According to r²SCAN, Ru2HfSi [Cmcm] has a states at the Fermi level per eV per atom of its element (Ru 4d) of 0.76, a states at the Fermi level per eV per atom of its element (Hf 5d) of 0.37 and a states at the Fermi level per eV per atom of its element (Si 3p) of 0.19.
At the r²SCAN level, orthorhombic Cu6AlSi [Pmm2, No. 25] shows a states at the Fermi level per eV per atom of its element (Cu 3d) of 0.099, a states at the Fermi level per eV per atom of its element (Al 3p) of 0.43 and a states at the Fermi level per eV per atom of its element (Si 3p) of 0.38.
At the r²SCAN level, Ba3Ag2Sn2 [C2/m] shows a states at the Fermi level per eV per atom of its element (Ba 5d) of 0.52, a states at the Fermi level per eV per atom of its element (Ag 4d) of 0.032, a states at the Fermi level per eV per atom of its element (Sn 5s) of 0.017 and a states at the Fermi level per eV per atom of its element (Sn 5p) of 0.85.
At the r²SCAN level, orthorhombic NbMoB [Cmcm, No. 63] shows a states at the Fermi level per eV per atom of its element (Nb 4d) of 0.49, a states at the Fermi level per eV per atom of its element (Mo 4d) of 0.48 and a states at the Fermi level per eV per atom of its element (B 2p) of 0.085.
According to r²SCAN, orthorhombic Mg3Cu2Ga3 [Cmcm, No. 63] has a states at the Fermi level per eV per atom of its element (Cu 3d) of 0.083, a states at the Fermi level per eV per atom of its element (Ga 4s) of 0.058 and a states at the Fermi level per eV per atom of its element (Ga 4p) of 0.52.
At the r²SCAN level, orthorhombic Cu2GeO3 [Imm2, No. 44] shows a states at the Fermi level per eV per atom of its element (Cu 3d) of 0.035, a states at the Fermi level per eV per atom of its element (Ge 4s) of 0.00, a states at the Fermi level per eV per atom of its element (Ge 4p) of 0.00 and a states at the Fermi level per eV per atom of its element (O 2p) of 0.010.
At the r²SCAN level, hexagonal Mg2Ir3Zn [P6_3/mmc, No. 194] shows a states at the Fermi level per eV per atom of its element (Ir 5d) of 1.03 and a states at the Fermi level per eV per atom of its element (Zn 3d) of 0.033.
According to r²SCAN, hexagonal Sr5Ir3O12 [P-62m, No. 189] has a states at the Fermi level per eV per atom of its element (Sr 4d) of 0.025, a states at the Fermi level per eV per atom of its element (Ir 5d) of 0.72 and a states at the Fermi level per eV per atom of its element (O 2p) of 0.12.
According to r²SCAN, orthorhombic Ca2Pd2GaAl [Ibam, No. 72] has a states at the Fermi level per eV per atom of its element (Ca 3d) of 0.44, a states at the Fermi level per eV per atom of its element (Pd 4d) of 0.20, a states at the Fermi level per eV per atom of its element (Ga 4s) of 0.057, a states at the Fermi level per eV per atom of its element (Ga 4p) of 0.59 and a states at the Fermi level per eV per atom of its element (Al 3p) of 0.56.
According to r²SCAN, Sr2Pd6GaAs [R-3m] has a states at the Fermi level per eV per atom of its element (Sr 4d) of 0.048, a states at the Fermi level per eV per atom of its element (Pd 4d) of 0.11, a states at the Fermi level per eV per atom of its element (Ga 4s) of 0.002, a states at the Fermi level per eV per atom of its element (Ga 4p) of 0.043, a states at the Fermi level per eV per atom of its element (As 4s) of 0.001 and a states at the Fermi level per eV per atom of its element (As 4p) of 0.18.
At the r²SCAN level, Ba2MgZn [P4/mmm] shows a states at the Fermi level per eV per atom of its element (Ba 5d) of 0.92 and a states at the Fermi level per eV per atom of its element (Zn 3d) of 0.005.
According to r²SCAN+U, rhombohedral Fe3Sb(PO4)6 [R3, No. 146] has a states at the Fermi level per eV per atom of its element (Fe 3d) of 0.081, a states at the Fermi level per eV per atom of its element (Sb 5s) of 0.001, a states at the Fermi level per eV per atom of its element (Sb 5p) of 0.003, a states at the Fermi level per eV per atom of its element (P 3p) of 0.006 and a states at the Fermi level per eV per atom of its element (O 2p) of 0.30.
According to r²SCAN, cubic CaPd7 [Fm-3m, No. 225] has a states at the Fermi level per eV per atom of its element (Ca 3d) of 0.067 and a states at the Fermi level per eV per atom of its element (Pd 4d) of 1.56.
At the r²SCAN level, hexagonal Y3In [P6_3/mmc, No. 194] shows a states at the Fermi level per eV per atom of its element (Y 4d) of 0.86, a states at the Fermi level per eV per atom of its element (In 5s) of 0.016 and a states at the Fermi level per eV per atom of its element (In 5p) of 0.20.
According to r²SCAN, cubic Y4CuGa12 [Im-3m, No. 229] has a states at the Fermi level per eV per atom of its element (Y 4d) of 0.60, a states at the Fermi level per eV per atom of its element (Cu 3d) of 0.14, a states at the Fermi level per eV per atom of its element (Ga 4s) of 0.096 and a states at the Fermi level per eV per atom of its element (Ga 4p) of 0.28.
At the r²SCAN level, hexagonal Mg14GaSb [P-6m2, No. 187] shows a states at the Fermi level per eV per atom of its element (Ga 4s) of 0.062, a states at the Fermi level per eV per atom of its element (Ga 4p) of 0.53, a states at the Fermi level per eV per atom of its element (Sb 5s) of 0.018 and a states at the Fermi level per eV per atom of its element (Sb 5p) of 0.25.
According to r²SCAN+rVV10, monoclinic BaNi2 [P2_1/m, No. 11] has a states at the Fermi level per eV per atom of its element (Ba 5d) of 0.52 and a states at the Fermi level per eV per atom of its element (Ni 3d) of 0.86.
According to r²SCAN, monoclinic TlCuMnTeSe2 [P2_1/m, No. 11] has a states at the Fermi level per eV per atom of its element (Se 4p) of 0.44.
At the r²SCAN level, orthorhombic Sr3Ni2Ga3 [Cmcm, No. 63] shows a states at the Fermi level per eV per atom of its element (Sr 4d) of 0.36, a states at the Fermi level per eV per atom of its element (Ni 3d) of 0.47, a states at the Fermi level per eV per atom of its element (Ga 4s) of 0.033 and a states at the Fermi level per eV per atom of its element (Ga 4p) of 0.56.
According to r²SCAN, tetragonal MnNiPdAl [I-4m2, No. 119] has a states at the Fermi level per eV per atom of its element (Mn 3d) of 0.26, a states at the Fermi level per eV per atom of its element (Ni 3d) of 0.40, a states at the Fermi level per eV per atom of its element (Pd 4d) of 0.18 and a states at the Fermi level per eV per atom of its element (Al 3p) of 0.36.
At the r²SCAN level, monoclinic Pd3Cu6Au [P2_1/m, No. 11] shows a states at the Fermi level per eV per atom of its element (Pd 4d) of 0.30, a states at the Fermi level per eV per atom of its element (Cu 3d) of 0.12 and a states at the Fermi level per eV per atom of its element (Au 5d) of 0.053.
At the r²SCAN level, BaMgAg3 [P63/mmc] shows a states at the Fermi level per eV per atom of its element (Ba 5d) of 0.66 and a states at the Fermi level per eV per atom of its element (Ag 4d) of 0.025.
At the r²SCAN level, tetragonal ZrNbCu2Ge4 [P4mm, No. 99] shows a states at the Fermi level per eV per atom of its element (Zr 4d) of 0.36, a states at the Fermi level per eV per atom of its element (Nb 4d) of 0.41, a states at the Fermi level per eV per atom of its element (Cu 3d) of 0.052, a states at the Fermi level per eV per atom of its element (Ge 4s) of 0.008 and a states at the Fermi level per eV per atom of its element (Ge 4p) of 0.12.
At the r²SCAN level, monoclinic Pd8GaAl2 [C2/m, No. 12] shows a states at the Fermi level per eV per atom of its element (Pd 4d) of 0.25, a states at the Fermi level per eV per atom of its element (Ga 4s) of 0.085, a states at the Fermi level per eV per atom of its element (Ga 4p) of 0.33 and a states at the Fermi level per eV per atom of its element (Al 3p) of 0.33.